Calculated properties

Calculations on the etch step (*NH)2(*O)Si(OH) + HF(g) → (*NH)(*O)SiF(OH) + *NH2 (HF breaking the Si-N back bond, with a neighbouring group of the surface as the proton's relay) on Si₂N₂O (amorphous, surface groups per nm²: 1.7 NH₂, 3.4 OH, 3.4 NH) (at the Si that starts bonded to O at 1.62, O at 1.66, N at 1.70 and N at 1.73 Å, whose 1.70 Å bond breaks, 1.18 nm² cell) with transition-state theory on rev-vdW-DF2//r2SCAN+rVV10 (remark: r2SCAN+rVV10 missed its lab check on barriers; a higher saddle may lie on the way; its edge-sharing tetrahedra may be unusually reactive; one patch of a glass that a learned potential made; one site of one small amorphous model; the surface is metastable, as it has a lower form) yield a log10 of the elementary-step rate per free surface site in s⁻¹ from the gas at p = 1 Torr and T = 250 °C of -3.2, a log10 of the elementary-step rate per free surface site in s⁻¹ from the gas at p = 1 Torr and T = 600 °C of -1.0, a log10 of the elementary-step rate constant in s⁻¹ from the adsorbed state at T = 25 °C of -10.4, a log10 of the elementary-step rate constant in s⁻¹ from the adsorbed state at T = 250 °C of -0.6 and a log10 of the elementary-step rate constant in s⁻¹ from the adsorbed state at T = 600 °C of 4.6.

Calculations on wurtzite GaN co-doped with Zn on 8.33% of cation sites and O on 8.33% of anion sites (stress-free, one quasi-random Ga44Zn4N44O4 cell) with LDA (remark: not checked against measurements) yield a kt² of 1.8 %.

Calculations on a Zn atom (bonded to 4 O at 1.89 to 2.10 Å) in amorphous InGaZnO4 of low density (5.24 g/cm³) (defect-free, quenched sample 3) with LAK on r2SCAN geometries (remark: such values missed their lab check; a learned potential made the glass) yield a C_Q(⁶⁷Zn) of 24.7 MHz.

Calculations on the removal of one surface atom as Cu(g) on Br adsorbed on clean Cu(111), coverage 18.2 nm⁻² (0.66 nm² cell) with RPBE//r2SCAN+rVV10 (remark: not checked against measurements; a rebuilt layer, which a real surface needn't reach; an upper bound) yield a removal energy of the most easily removed site found, with surface species providing any ligands of 3.06 eV.

With r2SCAN+rVV10//rev-vdW-DF2, we obtain for the CHCHCHCHCHC(a) → CHCHCCHCHC(a) + H(a) step on the C49-TiSi₂(021) slab terminated by Si (bulk cell with a < c < b) (remark: the same calculation in rev-vdW-DF2 missed its lab check; the barrier may be far too high, as the path may not begin at the reactant's lowest pose) an E_a from the adsorbed reactant of 0.85 eV.

With ωB97M-V//ωB97X-D3(BJ), we obtain for the gas-phase dissociative ionization e⁻ + ZnMe2(NHMe2) → ZnMe(NHMe2) + CH3⁺ + 2 e⁻ (remark: not checked against measurements) a minimum energy thermochemically required for the reaction at 0 K of 12.94 eV.

With PBEsol on HSE06 geometries, we obtain for the vacancy-Si pair (Vac_N–Si_N) in beta-trisilicon tetranitride (space group P6₃/m) (charge -3, spin 1/2, on the N site with 3 Si at a mean 1.74 Å and the N site with 3 Si at a mean 1.74 Å, about C1 symmetry, nucleus: Si with 3 Si at 2.18 to 2.20 Å, part of the defect, 3.39 Å from the atom with the most spin) a net spin within the atom's Voronoi cell of 0.047 electrons.

Calculations on V_O with added N near the a-Al₂O₃/a-In₃GaZn₂O₈ interface (2.6 Å into the amorphous In3GaZn2O8 from interface 1) with TASK (remark: one site in one model; the glass itself may hold the carrier; includes a wider rearrangement of the stack; the same calculation in HSE06 missed its lab check) yield a trap energy E_T − E_V for the +3/+2 transition, with respect to the a-In₃GaZn₂O₈ valence band of 0.54 eV, a trap energy E_T − E_V for the +2/0 transition, with respect to the a-In₃GaZn₂O₈ valence band of 0.51 eV and a trap energy E_T − E_V for the +2/-1 transition, with respect to the a-In₃GaZn₂O₈ valence band of 0.66 eV.

With HISS, we obtain for one N atom replacing one O atom in amorphous In-Ga-Zn oxide (In:Ga:Zn atomic ratio 5:1:3) (at an O site originally bonded to Ga at 1.85 Å, Zn at 1.94 Å, Zn at 1.95 Å) (remark: a learned potential made the glass; not checked against measurements, and a related check on crystals missed; a single hole may be bound too weakly; one site in one model) an effective electron–electron correlation energy U of 0.44 eV.

With r2SCAN+rVV10, we obtain for a C atom (bonded to 2 H, O and C; C-O 1.50 Å, C-C 1.50 Å) of intact adsorbed Si(OEt)4 on bare (100)-oriented silicon surface with asymmetric dimers in a primitive (2×2) pattern (coverage 0.85 per nm²) (remark: at best metastable, as a reacted form is lower) a C-H bond distance of 1.09 Å and a height h above the top non-H atom of the adsorbate-free slab of 1.3 Å.

Calculations on Al₀.₆₇Sc₀.₃₃N:Be,O (layered hexagonal, planarity enforced, Be = 2.08% of cations, O = 2.08% of anions) (stress-free, one quasi-random Al31Sc16BeN47O cell) with r2SCAN+rVV10 yield a CN_eff(Al) of 4.6, an average bond length of Al of 1.974 Å, a CN_eff(Sc) of 4.8, an average bond length of Sc of 2.105 Å, a CN_eff(Be) of 2.0 and an average bond length of Be of 1.693 Å.

Calculations on the electron-impact fragmentation of Rh(CO)(NO) gas into the anion Rh(NO)⁻ and the cation CO⁺ with PBE0-D3(BJ)//ωB97X-D3(BJ) (remark: not checked against measurements) yield a minimum energy thermochemically required for the reaction at 0 K of 15.09 eV.